Simulation summary

According to DFT (PBEsol), polar orthorhombic HfO$_2$ (space group Pca2_1) with 6.25% of the cations replaced by Sc and 3.12% by Mo (0 GPa, Hf$_{29}$Sc$_2$MoO$_{64}$ quasirandom supercell, single configuration) (remark: not checked against measurements) has a Hill bulk modulus of 207 GPa and a Hill shear modulus of 108 GPa.

According to r2SCAN+rVV10, tetragonal P42/nmc ZrO$_2$ with Ge and Ce substituting 6.25% and 6.25% of the cations, respectively (0 GPa, Zr$_{28}$Ge$_2$Ce$_2$O$_{64}$ quasirandom supercell, single configuration) (remark: not checked against measurements) has a Hill bulk modulus of 224 GPa and a Hill shear modulus of 67 GPa.

According to r2SCAN meta-GGA, polar orthorhombic (Pca21) Hf$_{0.5}$Zr$_{0.5}$O$_2$ with C on 3.12% of the anion sites and compensating vacancies on 3.12% of the O sites (0 GPa, Hf$_{16}$Zr$_{16}$C$_2$O$_{60}$ quasirandom supercell, single configuration) (remark: not checked against measurements) has a Hill bulk modulus of 214 GPa and a Hill shear modulus of 100 GPa.

At the DFT (PBEsol) level, the polar Pca2₁ phase of ZrO$_2$ with 12.5 cat.% Ho and compensating vacancies on 3.12% of O sites (0 GPa, Zr$_{28}$Ho$_4$O$_{62}$ quasirandom supercell, single configuration) (remark: not checked against measurements; a more distorted form of the stress-free polar phase is lower) shows a Hill bulk modulus of 202 GPa and a Hill shear modulus of 87 GPa.